Q: What does r²SCAN+rVV10 on rescaled PBEsol geometries give for the solute W on the (100) surface of Cu (Fm-3m) (unreconstructed, with the step along [011], on the vicinal (9 -1 1) surface with terraces 11.4 Å wide, one W per 7.6 Å of step, with W attached to the step as an adatom) (remark: relaxed with another moment than this method's)?
A: The μ(W) is 2.2 μB.